First-principles data

| Crystal | System | Functional | Remark | Lower limit of log10 of the uptake rate on Cu(111) over that on hydroxylated Si3N4 (150 °C) | Lower limit of log10 of the uptake rate on Cu(111) over that on hydroxylated Si3N4 (250 °C) | Lower limit of log10 of the uptake rate on Cu(111) over that on hydroxylated Si3N4 (350 °C) | Upper limit of log10 of the uptake rate on Cu(111) over that on hydroxylated Si3N4 (150 °C) | Upper limit of log10 of the uptake rate on Cu(111) over that on hydroxylated Si3N4 (250 °C) | Upper limit of log10 of the uptake rate on Cu(111) over that on hydroxylated Si3N4 (350 °C) |
|---|---|---|---|---|---|---|---|---|---|
| uncovered Cu(111) compared with OH/NH-terminated β-Si₃N₄(0001) (6.0 and 6.0 per nm² respectively) | initial uptake of HfCl4 after the inhibitor (dimethylamino)trimethylsilane (100 Pa; a full layer wherever it stays), precursor gas at 10 Pa | transition-state theory on rev-vdW-DF2//r2SCAN+rVV10 (no better than guessing on published processes) | this method missed its lab check on sticking probabilities; first steps on ideal surfaces, not a film's selectivity; the limits are for a further step that takes 1 s or no time; the slab has a lower form; this approach missed its lab check on selectivity; uptake on hydroxylated Si3N4 is rough | 9.8 | 5.9 | 3.1 | 18.6 | 16.0 | 14.1 |